Calculated properties

At the PBE level, orthorhombic Mg2ZnO3 (space group Immm, #71) (-2% isotropic strain within the (010) plane) shows a strain energy of 7.415 meV per atom and an average of the two in-plane principal stresses (tension taken as positive) of -6.132 GPa.
At the PBEsol level, GeSb2Te4 (space group R-3m) (-1.2% biaxial strain in the (0001) plane) shows a strain energy of 1.662 meV per atom and an average of the two in-plane principal stresses (tension taken as positive) of -0.694 GPa.
According to PBEsol, β-zinc metaphosphate (uniaxial strain ε = +1% along [010]) has a strain energy of 0.161 meV per atom and a uniaxial stress (tension positive) of 0.679 GPa.
At the PET-MAD-S 1.6 (machine-learned potential) level, orthorhombic AuHgSn8 (space group C222, #21) (uniaxial strain ε = -1.6% along [100]) shows a strain energy of 0.837 meV per atom and a uniaxial stress (tension positive) of -0.628 GPa.
At the PBE level, trigonal Sc2CS (space group P3m1, #156) (-0.75% isotropic strain within the (0001) plane) shows a strain energy of 0.825 meV per atom and an average of the two in-plane principal stresses (tension taken as positive) of -0.763 GPa.
At the PET-MAD-S 1.6 (machine-learned potential) level, tetragonal chromium monoboride (+4.5% shear, axes [110] and [001]) shows a strain energy of 10.27 meV per atom and a shearing stress of 9.017 GPa.
According to PET-OMAD-S (machine-learned potential), tetragonal RuCuAl4 (space group P4/mmm, #123) (+2.25% shear, axes [100] and [001]) has a strain energy of 1.355 meV per atom and a shearing stress of 1.169 GPa.
At the SCAN level, LiC (space group Immm) (+4.5% biaxial strain in the (001) plane) shows a strain energy of 16.56 meV per atom and an average of the two in-plane principal stresses (tension taken as positive) of 4.960 GPa.
At the PBEsol level, tetragonal Sr4MoFe3O12 (space group P4/mmm, #123) (uniaxial strain ε = -1.5% along [100]) (remark: doubtful) shows a strain energy of 1.117 meV per atom.
At the PBE level, rock salt tantalum carbide (uniaxial strain ε = +1.5% along [111]) (remark: doubtful: it includes the strain energy of another functional's geometry) shows a strain energy of 0.198 meV per atom.
According to PBE+D3(BJ), In8Te2Se3S3 (space group P3m1) (+1.6% uniaxial strain along [1-100], other dimensions held) has a strain energy of 1.395 meV per atom and a uniaxial stress (tension positive) of 0.960 GPa.
According to SevenNet-0 (machine-learned potential), monoclinic PdTeSe (space group P21/c, #14) (uniaxial strain ε = -0.8% along [001]) (remark: doubtful: this method may have relaxed the cell to another structure than the given one) has a strain energy of 0.088 meV per atom and a uniaxial stress (tension positive) of -0.161 GPa.
According to LDA, Ga4TeSe2S (space group Cm) (-1.2% biaxial strain in the (001) plane) has a strain energy of 2.228 meV per atom and an average of the two in-plane principal stresses (tension taken as positive) of -1.245 GPa.
According to rigid-ion Morse (force field), orthorhombic GeSi2O6 (space group C222, #21) ((100)-plane biaxial strain: +2%, cell clamped out of plane) has a strain energy of 10.56 meV per atom and an average of the two in-plane principal stresses (tension taken as positive) of 5.499 GPa.
According to MACE-MPA-0+D3(BJ) (machine-learned potential), trigonal In3GaSe4 (space group P3m1, #156) (-2% isotropic strain within the (10-10) plane) has a strain energy of 4.215 meV per atom and an average of the two in-plane principal stresses (tension taken as positive) of -1.205 GPa.
According to bond-order (force field), ZnTe (zinc telluride) (+0.5% isotropic strain within the (001) plane) has a strain energy of 0.271 meV per atom and an average of the two in-plane principal stresses (tension taken as positive) of 0.320 GPa.
According to SevenNet-0 (machine-learned potential), α-calcium (under uniaxial strain of -3% in the [001] direction, other dimensions fixed) has a strain energy of 2.674 meV per atom and a uniaxial stress (tension positive) of -0.689 GPa.
According to rigid-ion Morse (force field), trigonal MgZn2O3 (space group P3m1, #156) (-1.5% isotropic strain within the (10-10) plane) has a strain energy of 2.271 meV per atom and an average of the two in-plane principal stresses (tension taken as positive) of -2.029 GPa.
At the PBEsol level, β-germanium nitride (space group P63/m, #176) (uniaxial strain ε = -2.25% along [1-100]) (remark: doubtful) shows a strain energy of 4.123 meV per atom.
At the SevenNet-0 (machine-learned potential) level, tetragonal Zr4CP4 (space group I4/mmm, #139) (+1.5% isotropic strain within the (001) plane) shows a strain energy of 0.209 meV per atom and an average of the two in-plane principal stresses (tension taken as positive) of -0.383 GPa.
According to PET-OMAD-S (machine-learned potential), orthorhombic ZrTaGe2 (space group Pmm2, #25) (under uniaxial strain of -2.4% in the [010] direction, other dimensions fixed) has a strain energy of 8.120 meV per atom and a uniaxial stress (tension positive) of -6.253 GPa.
At the PET-OMAD-S+D3(BJ) (machine-learned potential) level, rhombohedral NaLiNb2O6 (space group R3, #146) (-1.6% isotropic strain within the (0001) plane) shows a strain energy of 6.029 meV per atom and an average of the two in-plane principal stresses (tension taken as positive) of -5.280 GPa.
According to MACE-MPA-0 (machine-learned potential), bismuth-I (uniaxial strain ε = -1.5% along [1-100]) has a strain energy of 0.457 meV per atom and a uniaxial stress (tension positive) of -0.262 GPa.
At the PBEsol level, β-InGaO3 (uniaxial strain ε = -0.5% along [010]) shows a strain energy of 0.207 meV per atom and a uniaxial stress (tension positive) of -1.089 GPa.
According to PET-MAD-S 1.6 (machine-learned potential), a 2D sheet of MoSTe (uniaxially strained by -1% along a shortest lattice vector) has a strain energy of 0.835 meV per atom and a 2D uniaxial stress σ (positive in tension) of -0.863 N/m.
According to EAM (force field), AuCuPd (space group P2/m) (+1.2% shear strain between [100] and [010]) (remark: doubtful: it relaxed to a cell whose proportions differ from the given one's by over 8%) has a strain energy of 0.293 meV per atom and a shearing stress of 0.530 GPa.
At the PBEsol level, Ge11Si (space group Cm) (+0.5% biaxial strain in the (010) plane) shows a strain energy of 0.524 meV per atom and an average of the two in-plane principal stresses (tension taken as positive) of 0.793 GPa.
According to CHGNet 0.3.0 (machine-learned potential), orthorhombic FeCoPt (space group Imm2, #44) (under uniaxial strain of +2% in the [010] direction, other dimensions fixed) (remark: doubtful: it relaxed to a cell whose proportions differ from the given one's by over 8%) has a strain energy of 1.846 meV per atom and a uniaxial stress (tension positive) of 2.342 GPa.
According to PET-MAD-S 1.6 (machine-learned potential), Rh2Al5 (space group P63/mmc) (+0.5% biaxial strain in the (10-10) plane) has a strain energy of 0.613 meV per atom and an average of the two in-plane principal stresses (tension taken as positive) of 1.249 GPa.
According to PBE, CuAu-I AlGaAs2 (+3% isotropic strain within the (110) plane) has a strain energy of 13.14 meV per atom and an average of the two in-plane principal stresses (tension taken as positive) of 2.900 GPa.
At the PBE level, a sheet of WMoSe3Te (+0.75% uniaxial strain along a shortest lattice vector) shows a strain energy of 0.581 meV per atom and a 2D uniaxial stress σ (positive in tension) of 0.741 N/m.
According to PET-OMat-S (machine-learned potential), tetragonal YSc2InN4 (space group I-4m2, #119) (under uniaxial strain of -3% in the [110] direction, other dimensions fixed) has a strain energy of 12.32 meV per atom and a uniaxial stress (tension positive) of -10.70 GPa.